Simulation summary

AgCCd2Cl (Imma), Ima2 ordered phase / PBE+D3(BJ) (remark: doubtful: it includes the strain energy of another functional's geometry) / E_f 0.2 eV atom⁻¹
B3Cr2W (Amm2), +1% (001) biaxial strain / PET-OMat-S (machine-learned potential) / strain energy 2.986 meV atom⁻¹ / mean in-plane stress (negative in compression) 5.178 GPa